With r2SCAN, we obtain for Ni4As3Te2 in R3m, no. 160 a minimum plasma energy ħω_p over all directions of 1.49 eV, a maximum plasma frequency over all directions of 5.17 eV, an rms Fermi velocity of 5.10 10⁵ m/s, a ρλ of 14.3 10⁻¹⁶ Ω m², a minimum ρλ over the transport axes of 10.2 10⁻¹⁶ Ω m² and a resistivity scaling figure of merit ρ0 × λ (worst axis) of 80.9 10⁻¹⁶ Ω m². With r2SCAN, we obtain for La2CuGaSi in Cmcm a minimum plasma energy ħω_p over all directions of 1.56 eV, a maximum plasma frequency over all directions of 2.15 eV, an rms Fermi velocity of 2.53 10⁵ m/s, a ρλ of 37.3 10⁻¹⁶ Ω m², a minimum ρλ over the transport axes of 29.9 10⁻¹⁶ Ω m² and a resistivity scaling figure of merit ρ0 × λ (worst axis) of 65.8 10⁻¹⁶ Ω m².